Calculated properties

| Formula | Case | Functional | Remark | Result |
|---|---|---|---|---|
| thermal ALD of CuAl on Al/Cu-terminated η2-CuAl(001) (axes b < c < a) from [CuI]3, then Al(CH3)2Cl, then H2 | doses: 10 Pa for 2 s then 100 Pa for 10 s then 100 Pa for 10 s, with 5 s purges | a mean-field microkinetic model on optB88-vdW//rev-vdW-DF2 (worse than guessing on published processes) | this model missed its lab check; growth may be false or begin too cold, as the functionals may put it too far downhill; growth from the precursor alone may be false; saturation is unsure, as dense layers rebuild the surface; unlimited, CVD-like growth from an endless supply of gas, off the film's composition, with solid C favoured; not yet steady | net growth per cycle of aluminum at a deposition temperature of 200 °C 0.00 atoms/nm²; net growth per cycle of copper at a deposition temperature of 200 °C 85 atoms/nm² |
| thermal ALD of RuAl on Al-terminated RuAl(100) from Ru(C6H6)(chd), then Al(C2H5)3 | doses: 10 Pa for 2 s then 100 Pa for 10 s, with 5 s purges, chd: 1,3-cyclohexadiene | a mean-field microkinetic model on optB88-vdW//rev-vdW-DF2 (worse than guessing on published processes) | this model missed its lab check; growth from the precursor alone may be false; the model has no sink for the precursor's carbon, so any that stays limits growth; the cycles deposit an excess of the co-reactant's metal; the co-reactant alone keeps depositing its own metal | net growth per cycle of aluminum at a deposition temperature of 200 °C 2.6 atoms/nm² |
| thermal ALD of ZrAl3 on Al-terminated D023-ZrAl3(110) from ZrCpCl3, then Al(CH3)3 | doses: 10 Pa for 2 s then 100 Pa for 10 s, with 5 s purges | a mean-field microkinetic model on r²SCAN+rVV10//rev-vdW-DF2 (worse than guessing on published processes) | this model missed its lab check; the model has no sink for the precursor's carbon, so any that stays limits growth; the cycles deposit an excess of the co-reactant's metal, with solid C favoured; the co-reactant alone keeps depositing its own metal | net growth per cycle of aluminum at a deposition temperature of 400 °C 72 atoms/nm²; net growth per cycle of zirconium at a deposition temperature of 400 °C 0.00 atoms/nm² |
| thermal ALD of CoAl on Al/Co-terminated CoAl(110) from Co(tmeda)Cl2, then AlCl3, then H2 | doses: 10 Pa for 2 s then 100 Pa for 10 s then 100 Pa for 10 s, with 5 s purges, tmeda: tetramethylethylenediamine | a mean-field microkinetic model on RPBE//rev-vdW-DF2 (worse than guessing on published processes) | this model missed its lab check; the model has no sink for the precursor's carbon, so any that stays limits growth; no growth of CoAl; that may be false, as this functional puts deposition too far uphill; not yet steady | net growth per cycle of aluminum at a deposition temperature of 300 °C 0.00 atoms/nm²; net growth per cycle of cobalt at a deposition temperature of 300 °C 0.058 atoms/nm² |
| three-pulse thermal ALD process for Ni2Al3 with Ni(CH2CHCH2)2 first, Al(CH3)2Cl second and H2 third on Al-terminated Ni2Al3(10-11) | doses: 10 Pa for 2 s then 100 Pa for 10 s then 100 Pa for 10 s, with 5 s purges | a mean-field microkinetic model on RPBE//rev-vdW-DF2 (worse than guessing on published processes) | this model missed its lab check; growth from the precursor alone may be false; the precursor already loosens a ligand as it lands; the model has no sink for the precursor's carbon, so any that stays limits growth; no growth of Ni2Al3, with solid C favoured; that may be false, as this functional puts deposition too far uphill; not yet steady | net growth per cycle of aluminum at a deposition temperature of 200 °C 0.12 atoms/nm²; net growth per cycle of nickel at a deposition temperature of 200 °C 0.12 atoms/nm² |
| thermal ALD of IrAl on Al/Ir-terminated IrAl(110) from Ir(EtCp)(cod), then AlH3(N(CH3)3) | doses: 10 Pa for 2 s then 100 Pa for 10 s, with 5 s purges, cod: 1,5-cyclooctadiene | a mean-field microkinetic model on optB88-vdW//rev-vdW-DF2 (worse than guessing on published processes) | this model missed its lab check; the model has no sink for the precursor's carbon, so any that stays limits growth; the cycles deposit an excess of the co-reactant's metal, with solid C favoured; the co-reactant alone keeps depositing its own metal | net growth per cycle of aluminum at a deposition temperature of 100 °C 7.8 atoms/nm²; net growth per cycle of iridium at a deposition temperature of 100 °C 0.00 atoms/nm² |
| thermal ALD of RhAl on Al/Rh-terminated RhAl(110) from Rh(acac)3, then AlH3(N(CH3)3) | doses: 10 Pa for 2 s then 100 Pa for 10 s, with 5 s purges, acac: acetylacetonate | a mean-field microkinetic model on RPBE//rev-vdW-DF2 (worse than guessing on published processes) | this model missed its lab check; the model has no sink for the precursor's carbon, so any that stays limits growth; the cycles deposit an excess of the co-reactant's metal; the co-reactant alone keeps depositing its own metal | net growth per cycle of aluminum at a deposition temperature of 100 °C 26 atoms/nm²; net growth per cycle of rhodium at a deposition temperature of 100 °C 0.00 atoms/nm² |
| thermal ALD of CuAl2 on Al/Cu-terminated θ-CuAl2(101) from Cu(hfac)2, then AlCl3, then H2 | doses: 10 Pa for 2 s then 100 Pa for 10 s then 100 Pa for 10 s, with 5 s purges, hfac: hexafluoroacetylacetonate | a mean-field microkinetic model on rev-vdW-DF2 (worse than guessing on published processes) | this model missed its lab check; the precursor already loosens a ligand as it lands; the model has no sink for the precursor's carbon, so any that stays limits growth; saturation is unsure, as dense layers rebuild the surface; no growth of CuAl2, with solid C favoured; that may be false, as this functional puts deposition too far uphill | net growth per cycle of aluminum at a deposition temperature of 300 °C 0.00 atoms/nm²; net growth per cycle of copper at a deposition temperature of 300 °C 0.00 atoms/nm² |